DFT results

* SnPb2CdS4 [P4/mmm]: DFT (PBEsol) (remark: doubtful: the cell and its end members may not have kept one structure) ΔE<sub>mix</sub> vs. Pm-3m Sn<sub>3</sub>CdS<sub>4</sub> and Pm-3m Pb<sub>3</sub>CdS<sub>4</sub> 3.455 meV per atom